Simulation summary

compound; symmetry; functional; result; observed
Y3Si2O8Cl; #62; r²SCAN shifted to the HSE06 gap; "refractive index at 589 nm for light polarized along a 1.80; refractive index nb at 589 nm 1.81; refractive index at 589 nm for light polarized along c 1.81"; -
Sr3CoNbO7; Aea2; r²SCAN+U shifted to the HSE06 gap; "refractive index at 589 nm for light polarized along a 2.27; refractive index nb at 589 nm 2.27; refractive index at 589 nm for light polarized along c 2.17"; -
LiNbSeS; #164; r²SCAN shifted to the HSE06 gap; "n⊥c (λ = 589 nm) 5.21; refractive index at 589 nm for light polarized along c 3.33"; -
CsMnF4·2H2O; C2/c; r²SCAN+U shifted to the HSE06 gap; "index of refraction at 589 nm for light polarized perpendicular to the ab-plane 1.45; refractive index nb at 589 nm 1.50; refractive index at 589 nm for light polarized along a 1.52"; -
Ac3Cu2RhO9; #12; r²SCAN shifted to the HSE06 gap; "refractive index at 589 nm in a direction 27° from the a axis 2.26; refractive index at 589 nm at 29° to the c axis 3.11; refractive index nb at 589 nm 3.69"; -
Hg5At2; #12; r²SCAN+rVV10 shifted to the HSE06 gap; "index of refraction at 589 nm almost perpendicular to the ab-plane 3.68; refractive index at 589 nm in a direction 6° from the a axis 5.07; refractive index nb at 589 nm 4.38"; -
Kurrol's salt (sodium metaphosphate); #14; r²SCAN shifted to the HSE06 gap; "refractive index at 589 nm at 55° to the c axis 1.53; refractive index at 589 nm in a direction 24° from the a axis 1.53; refractive index nb at 589 nm 1.54"; NaPO3 (phase not stated): refractive index = 1.478 (at 589 nm, soluble form, single index listed)
Cs6Ni5F16; #64; r²SCAN+U shifted to the HSE06 gap; "refractive index at 589 nm for light polarized along a 1.54; refractive index nb at 589 nm 1.55; refractive index at 589 nm for light polarized along c 1.55"; -
Ba2CrTaO6; #194; r²SCAN+U shifted to the HSE06 gap; "n⊥c (λ = 589 nm) 2.16; refractive index at 589 nm for light polarized along c 2.19"; -
CdAu2Br4; I-42m; r²SCAN+rVV10 shifted to the HSE06 gap; "n⊥c (λ = 589 nm) 2.31; refractive index at 589 nm for light polarized along c 2.43"; -
RbAgPbCl6; #149; r²SCAN+rVV10 shifted to the HSE06 gap; "n⊥c (λ = 589 nm) 1.79; refractive index at 589 nm for light polarized along c 1.78"; -
C14H16BrNO4; #4; r²SCAN+rVV10 shifted to the HSE06 gap; "refractive index at 589 nm in a direction 10° from the a axis 1.69; index of refraction at 589 nm almost perpendicular to the ab-plane 1.87; refractive index nb at 589 nm 2.00"; -
Li3ScIn2O6; C2/m; r²SCAN shifted to the HSE06 gap; "index of refraction at 589 nm for light polarized perpendicular to the ab-plane 1.89; refractive index at 589 nm for light polarized along a 1.96; refractive index nb at 589 nm 1.96"; -
SbF4; #14; r²SCAN+rVV10 shifted to the HSE06 gap; "589 nm index of refraction with vibration direction approximately normal to (100) 1.56; refractive index nb at 589 nm 1.60; refractive index at 589 nm at 3° to the c axis 1.61"; -
CsKAuSb; #11; r²SCAN+rVV10 shifted to the HSE06 gap; "refractive index at 589 nm in a direction 17° from the a axis 2.71; refractive index at 589 nm at 38° to the c axis 3.63; refractive index nb at 589 nm 3.77"; -
C11H6N2O; #14; r²SCAN+rVV10 shifted to the HSE06 gap; "refractive index at 589 nm in a direction 19° from the a axis 1.61; refractive index nb at 589 nm 1.98; refractive index at 589 nm at 24° to the c axis 2.00"; -
Tm3InS6; #58; r²SCAN shifted to the HSE06 gap; "refractive index at 589 nm for light polarized along a 2.82; refractive index nb at 589 nm 2.96; refractive index at 589 nm for light polarized along c 2.84"; -
Rb2EuP4O12; #82; r²SCAN shifted to the HSE06 gap; "n⊥c (λ = 589 nm) 1.56; refractive index at 589 nm for light polarized along c 1.57"; -
LaZnF5; #15; r²SCAN shifted to the HSE06 gap; "refractive index nb at 589 nm 1.47; refractive index at 589 nm for light polarized along c 1.48; index of refraction for 589 nm light polarized perpendicular to the bc-plane 1.49"; -
FePdBr4; #82; r²SCAN+U+rVV10 shifted to the HSE06 gap; "n⊥c (λ = 589 nm) 2.65; refractive index at 589 nm for light polarized along c 2.03"; -
LaAg5Te4; #71; r²SCAN+rVV10 shifted to the HSE06 gap; "refractive index at 589 nm for light polarized along a 3.39; refractive index nb at 589 nm 4.02; refractive index at 589 nm for light polarized along c 3.46"; -
RuOF2; P21; r²SCAN shifted to the HSE06 gap; "refractive index at 589 nm at 22° to the c axis 3.04; refractive index at 589 nm in a direction 11° from the a axis 4.11; refractive index nb at 589 nm 4.22"; -
rubidium aluminum molybdate; #164; r²SCAN shifted to the HSE06 gap; "n⊥c (λ = 589 nm) 1.85; refractive index at 589 nm for light polarized along c 1.89"; -
Yb2CuGe4O12; #2; r²SCAN shifted to the HSE06 gap; "principal refractive index at 589 nm (34° from b) 1.69; refractive index at 589 nm at 50° to the c axis 1.75; refractive index at 589 nm at 48° to the c axis 1.75"; -
PaSbSe4; #12; r²SCAN+rVV10 shifted to the HSE06 gap; "589 nm index of refraction with vibration direction approximately normal to (100) 2.94; refractive index nb at 589 nm 3.84; refractive index at 589 nm at 5° to the c axis 4.01"; -
KVO2Cl; #11; r²SCAN+U shifted to the HSE06 gap; "refractive index nb at 589 nm 1.70; index of refraction for 589 nm light polarized perpendicular to the bc-plane 1.71; refractive index at 589 nm for light polarized along c 1.82"; -
C8H6AgNO2; P21/c; r²SCAN+rVV10 shifted to the HSE06 gap; "refractive index at 589 nm at 4° to the c axis 1.67; 589 nm index of refraction with vibration direction approximately normal to (100) 1.96; refractive index nb at 589 nm 2.28"; -
RaMnS3; #194; r²SCAN shifted to the HSE06 gap; "n⊥c (λ = 589 nm) 3.23; refractive index at 589 nm for light polarized along c 4.28"; -
Ca3MgSn2; #72; r²SCAN shifted to the HSE06 gap; "refractive index at 589 nm for light polarized along a 4.74; refractive index nb at 589 nm 5.58; refractive index at 589 nm for light polarized along c 3.70"; -
AgB2O4; #122; r²SCAN shifted to the HSE06 gap; "n⊥c (λ = 589 nm) 2.81; refractive index at 589 nm for light polarized along c 2.20"; -
Na3BaAs2; #71; r²SCAN+rVV10 shifted to the HSE06 gap; "refractive index at 589 nm for light polarized along a 3.25; refractive index nb at 589 nm 3.68; refractive index at 589 nm for light polarized along c 3.01"; -
C11H9BrN4S; Pc; r²SCAN+rVV10 shifted to the HSE06 gap; "refractive index at 589 nm in a direction 24° from the a axis 1.62; refractive index nb at 589 nm 1.96; refractive index at 589 nm at 33° to the c axis 2.24"; -